DFT results

Crystal, Space group, Functional, Rise of pressure for each kelvin at fixed volume and 300 K by a learned potential [MPa/K]
hexagonal LiSrP, P6_3/mmc, PET-OMAD, 1.67
Hf6RuAl2, P-62m, PET-MAD, 2.23